At the r²SCAN-D4//PBE0-D3(BJ) level, the gas-phase reaction Rh(acac)(C4H6) → Rh(acac) + butadiene (C4H6: butadiene, acac: acetylacetonato) (remark: not checked against measurements; a ground state's spin is unsure) shows a bond-breaking enthalpy at 298 K of 326.2 kJ/mol.